Calculated properties

PBEsol (partly with r2SCAN force constants) + T-matrix and Boltzmann transport gives a Ta atom occupying an Al lattice site in zinc-blende AlSb (charge q = 0, 2S = 2, n<sub>def</sub> = 1×10²⁰ cm⁻³) (remark: the same calculation in r2SCAN missed its lab check; leaves out scattering by the defect's spin or reorientation) a lattice thermal conductivity at room temperature with defect scattering from the mass difference only of 20.3 W/m·K and a LTC at room temperature with the defect modelled solely by changes in interatomic force constants of 25.7 W/m·K.

PBEsol (partly with r2SCAN force constants) + T-matrix and Boltzmann transport gives an Y atom occupying a Si lattice site in 3C-CSi (net charge: +1, unpaired electrons: 2, free-carrier scattering omitted) (remark: the same calculation in r2SCAN missed its lab check on dopants that give free carriers; the defect's scattering is probably a little low; leaves out scattering by the defect's spin or reorientation; may not be converged in the phonon mesh; from a small supercell, whose images affect the defect strongly) a lattice thermal conductivity at room temperature for a defect concentration of 1 × 10¹⁷ cm⁻³ of 478 W/m·K, a phonon heat conductivity for 1 × 10¹⁸ defects per cubic centimetre at room temperature of 447 W/m·K, a lattice thermal conductivity at room temperature for a defect concentration of 1 × 10¹⁹ cm⁻³ of 338 W/m·K and a k<sub>ph</sub> (300 K, defect conc. 1e20 cm⁻³) of 155 W/m·K.

PBEsol (partly with r2SCAN force constants) + T-matrix and Boltzmann transport gives interstitial Ta in zinc-blende BP [F-43m] (charge +1, no free-carrier scattering, 1e20 defects/cm³) (remark: the same calculation in r2SCAN missed its lab check on dopants that give free carriers; from a small supercell, whose images affect the defect strongly) a phonon thermal conductivity at room temperature including only the defect's force-constant perturbation and not its mass of 119 W/m·K.

PBEsol (partly with r2SCAN force constants) + T-matrix and Boltzmann transport gives a Mn atom occupying an In lattice site in GaInO<sub>4</sub>Zn [R3m, no. 160] (ordered structure, charge state +1, 3 unpaired electrons, phonon-carrier scattering neglected, defect concentration 1×10²⁰ cm⁻³, directionally averaged) (remark: the same calculation in r2SCAN missed its lab check on dopants that give free carriers; the defect's scattering is probably a little low; leaves out scattering by the defect's spin or reorientation; the change in the bonds probably reaches beyond the atoms calculated; the real, disordered material conducts heat much less well) a lattice thermal conductivity at room temperature with a boundary scattering length of 20 nm of 4.96 W/m·K, a lattice thermal conductivity at room temperature with a boundary scattering length of 100 nm of 8.57 W/m·K and a lattice thermal conductivity at room temperature with a boundary scattering length of 1000 nm of 14.4 W/m·K.

PBEsol (partly with r2SCAN force constants) + T-matrix and Boltzmann transport predicts that Ga on Zn's site in ZnTe [F-43m] (charge +1, no free-carrier scattering) (remark: the same calculation in r2SCAN missed its lab check on dopants that give free carriers; the defect's scattering is probably a little low) has a lattice thermal conductivity at room temperature for a defect concentration of 1 × 10¹⁷ cm⁻³ of 21.6 W/m·K, a phonon heat conductivity for 1 × 10¹⁸ defects per cubic centimetre at room temperature of 21.6 W/m·K, a lattice thermal conductivity at room temperature for a defect concentration of 1 × 10¹⁹ cm⁻³ of 21.5 W/m·K, a k<sub>ph</sub> (300 K, defect conc. 1e20 cm⁻³) of 20.5 W/m·K and a 300 K lattice thermal conductivity at a defect density of 1E21 cm-3 of 14.8 W/m·K.

r2SCAN + T-matrix and Boltzmann transport predicts that a N atom occupying an O lattice site in bixbyite In<sub>2</sub>O<sub>3</sub> [Ia-3, no. 206] ([defect] = 1×10²⁰ cm⁻³, q = -1, ignoring scattering from mobile carriers) (remark: this method missed its lab check on dopants that give free carriers; the defect's scattering is probably a little low) has a LTC at room temperature with the defect modelled solely by changes in interatomic force constants of 13.2 W/m·K.

PBEsol (partly with r2SCAN force constants) + T-matrix and Boltzmann transport gives O on Ge's site in zinc-blende GeSi [F-43m] (ordered model, charge -1, 1 unpaired electron, O relaxed off the site, like an interstitial beside a vacancy, no free-carrier scattering) (remark: the same calculation in r2SCAN missed its lab check on dopants that give free carriers; leaves out scattering by the defect's spin or reorientation; from a small supercell, whose images affect the defect strongly; the real, disordered material conducts heat much less well; rough, as an atom is too loosely held to be harmonic; the force constants are rough) a lattice thermal conductivity at room temperature for a defect concentration of 1 × 10¹⁷ cm⁻³ of 107 W/m·K, a phonon heat conductivity for 1 × 10¹⁸ defects per cubic centimetre at room temperature of 96.9 W/m·K, a lattice thermal conductivity at room temperature for a defect concentration of 1 × 10¹⁹ cm⁻³ of 64.7 W/m·K and a k<sub>ph</sub> (300 K, defect conc. 1e20 cm⁻³) of 26.8 W/m·K.

PBEsol (partly with r2SCAN force constants) + T-matrix and Boltzmann transport predicts that a vanadium atom occupying an Al lattice site in α-Al<sub>2</sub>O<sub>3</sub> ([defect] = 1×10²⁰ cm⁻³, q = +2, ignoring scattering from mobile carriers) (remark: the same calculation in r2SCAN missed its lab check on dopants that give free carriers; the defect's scattering is probably a little low) has a lattice thermal conductivity perpendicular to the c axis at room temperature of 29.7 W/m·K and a κ<sub>ph</sub>(300 K) along c of 30.2 W/m·K.

PBEsol (partly with r2SCAN force constants) + T-matrix and Boltzmann transport gives a Hf atom occupying an In lattice site in wurtzite InN [P6<sub>3</sub>mc, no. 186] (charge state +1, free-carrier scattering neglected, defect concentration 1 × 10²⁰ cm⁻³, directionally averaged) (remark: the same calculation in r2SCAN missed its lab check on dopants that give free carriers; the host's gap nearly or wholly closes in this functional) a lattice thermal conductivity at room temperature with defect scattering from the mass difference only of 80.4 W/m·K.

PBEsol (partly with r2SCAN force constants) + T-matrix and Boltzmann transport gives an As atom occupying an Al lattice site in wurtzite AlN (charge state -1, 1 unpaired electron, free-carrier scattering neglected, defect concentration 1×10²⁰ cm⁻³, directionally averaged) (remark: the same calculation in r2SCAN missed its lab check on dopants that give free carriers; the defect's scattering is probably a little low; leaves out scattering by the defect's spin or reorientation; from a small supercell, whose images affect the defect strongly) a lattice thermal conductivity at room temperature with a boundary scattering length of 20 nm of 24.7 W/m·K, a lattice thermal conductivity at room temperature with a boundary scattering length of 100 nm of 44.0 W/m·K and a lattice thermal conductivity at room temperature with a boundary scattering length of 1000 nm of 61.6 W/m·K.

HSE06 (partly with r2SCAN force constants) + T-matrix and Boltzmann transport gives a Pt atom occupying a Ga lattice site in wurtzite GaN (q = -1, S = 2/2, without phonon–carrier scattering, n<sub>def</sub> = 1×10²⁰ cm⁻³) (remark: the same calculation in r2SCAN missed its lab check on dopants that give free carriers; the defect's scattering is probably a little low; leaves out scattering by the defect's spin or reorientation) a lattice thermal conductivity perpendicular to the c axis at room temperature of 63.2 W/m·K and a κ<sub>ph</sub>(300 K) along c of 63.1 W/m·K.

HSE06 (partly with r2SCAN force constants) + T-matrix and Boltzmann transport gives Ta on Al's site in zinc-blende AlP [F-43m] (charge +2, no free-carrier scattering, 1e20 defects/cm³) (remark: the same calculation in r2SCAN missed its lab check on dopants that give free carriers; the defect's scattering is probably a little low; from a small supercell, whose images affect the defect strongly) a lattice thermal conductivity at room temperature with a boundary scattering length of 20 nm of 9.36 W/m·K, a lattice thermal conductivity at room temperature with a boundary scattering length of 100 nm of 16.2 W/m·K and a lattice thermal conductivity at room temperature with a boundary scattering length of 1000 nm of 22.5 W/m·K.

r2SCAN + T-matrix and Boltzmann transport gives an Au atom occupying a Zn lattice site in zincite (OZn) (off-site Au, q = +1, direction-averaged, carrier scattering not included) (remark: this method missed its lab check on dopants that give free carriers; the defect's scattering is probably a little low; sensitive to a small gap between the defect's levels) a lattice thermal conductivity at room temperature for a defect concentration of 1 × 10¹⁷ cm⁻³ of 48.0 W/m·K, a phonon heat conductivity for 1 × 10¹⁸ defects per cubic centimetre at room temperature of 47.2 W/m·K, a lattice thermal conductivity at room temperature for a defect concentration of 1 × 10¹⁹ cm⁻³ of 41.8 W/m·K, a k<sub>ph</sub> (300 K, defect conc. 1e20 cm⁻³) of 26.1 W/m·K and a 300 K lattice thermal conductivity at a defect density of 1E21 cm-3 of 9.57 W/m·K.

HSE06 (partly with r2SCAN force constants) + T-matrix and Boltzmann transport gives Te on a lattice site in Ge-I (neutral charge state, defect density 1×10²⁰ cm⁻³) (remark: the same calculation in r2SCAN missed its lab check; from a small supercell, whose images affect the defect strongly; the force constants are rough) a lattice thermal conductivity at room temperature with a boundary scattering length of 20 nm of 6.89 W/m·K, a lattice thermal conductivity at room temperature with a boundary scattering length of 100 nm of 12.9 W/m·K and a lattice thermal conductivity at room temperature with a boundary scattering length of 1000 nm of 21.2 W/m·K.

HSE06 (partly with r2SCAN force constants) + T-matrix and Boltzmann transport predicts that Zn at an interstitial site in zinc-blende BN (neutral charge state) (remark: the same calculation in r2SCAN missed its lab check; from a small supercell, whose images affect the defect strongly) has a lattice thermal conductivity at room temperature for a defect concentration of 1 × 10¹⁷ cm⁻³ of 896 W/m·K, a phonon heat conductivity for 1 × 10¹⁸ defects per cubic centimetre at room temperature of 834 W/m·K, a lattice thermal conductivity at room temperature for a defect concentration of 1 × 10¹⁹ cm⁻³ of 589 W/m·K and a k<sub>ph</sub> (300 K, defect conc. 1e20 cm⁻³) of 226 W/m·K.